Calculations on monoclinic YIrO5 (C2/c) with r²SCAN yield a ratio of the second-greatest to the greatest of the three principal plasma energies of 0.88, a share of sunlight that a flat surface absorbs of 70 %, a transmittance of daylight through a film 10 nm thick of 44 %, a plasmonic quality −ε1/ε2 at 633 nm of 0.00, a reflectance at 633 nm of 36 % and a contrast of the reflectance between polarisations at 633 nm of 9 points.
With r²SCAN, we obtain for orthorhombic K5O (Pmmn) a ratio of the second-greatest to the greatest of the three principal plasma energies of 0.83, a share of sunlight that a flat surface absorbs of 38 %, a transmittance of daylight through a film 10 nm thick of 91 %, a plasmonic quality −ε1/ε2 at 633 nm of 2.22, a reflectance at 633 nm of 66 % and a contrast of the reflectance between polarisations at 633 nm of 8 points.
Calculations on cubic Li16Cu5Al11 (F-43m) with r²SCAN yield a ratio of the second-greatest to the greatest of the three principal plasma energies of 1, a share of sunlight that a flat surface absorbs of 35 %, a transmittance of daylight through a film 10 nm thick of 43 %, a plasmonic quality −ε1/ε2 at 633 nm of 0.44, a reflectance at 633 nm of 47 % and a contrast of the reflectance between polarisations at 633 nm of 0 points.
Calculations on rhombohedral Hf2Ta2CN3 (R-3m) with r²SCAN yield a ratio of the second-greatest to the greatest of the three principal plasma energies of 1, a share of sunlight that a flat surface absorbs of 22 %, a transmittance of daylight through a film 10 nm thick of 37 %, a plasmonic quality −ε1/ε2 at 532 nm of 1.93, a reflectance at 532 nm of 79 % and a contrast of the reflectance between polarisations at 532 nm of 6 points.
With r²SCAN, we obtain for monoclinic IrTe2 (iridium ditelluride) (C2/m) a ratio of the second-greatest to the greatest of the three principal plasma energies of 0.93, a share of sunlight that a flat surface absorbs of 49 %, a plasmonic quality −ε1/ε2 at 1550 nm of 0.00, a reflectance at 1550 nm of 57 % and a contrast of the reflectance between polarisations at 1550 nm of 13 points.
With r²SCAN, we obtain for tetragonal Li2BaCd4 (I4/mmm) a ratio of the second-greatest to the greatest of the three principal plasma energies of 0.84, a share of sunlight that a flat surface absorbs of 35 %, a transmittance of daylight through a film 10 nm thick of 19 %, a plasmonic quality −ε1/ε2 at 350 nm of 1.72, a reflectance at 350 nm of 72 % and a contrast of the reflectance between polarisations at 350 nm of 3 points.
With r²SCAN, we obtain for SrLa3Te4 (Pm-3m) a ratio of the second-greatest to the greatest of the three principal plasma energies of 1, a share of sunlight that a flat surface absorbs of 60 %, a transmittance of daylight through a film 200 nm thick of 9 %, a plasmonic quality −ε1/ε2 at 555 nm of 0.00, a reflectance at 555 nm of 8 % and a contrast of the reflectance between polarisations at 555 nm of 0 points.
Calculations on rhombohedral La8Pt3Te5 (R-3m) with r²SCAN yield a ratio of the second-greatest to the greatest of the three principal plasma energies of 1, a share of sunlight that a flat surface absorbs of 59 %, a transmittance of daylight through a film 10 nm thick of 69 %, a plasmonic quality −ε1/ε2 at 633 nm of 0.00, a reflectance at 633 nm of 18 % and a contrast of the reflectance between polarisations at 633 nm of 7 points.